- otherwise clean Si(001)-(2×1) surface, band of the Si-H stretch of SiH bonded to three Si (2 modes per cell) at the reacting site before the step H* + H* → H2(g) (at the two atoms of one dimer (Si-H and Si-H)), 2.4 nm² cell: rev-vdW-DF2 (remark: not checked against measurements) infrared intensity per cell for polarization perpendicular to the surface 26 km/mol
- amorphous SiO2 with 4.1 OH per nm², band of the umbrella of CH3 bonded to Si (3 modes per cell) at the reacting site after the step O-H* + SiMe3Cl → O-SiMe3* + HCl, 1.5 nm² cell: DFT (PBEsol) (remark: not checked against measurements; one small patch, and a learned potential made the glass; the product may have lower forms) infrared intensity per cell for polarization perpendicular to the surface 48 km/mol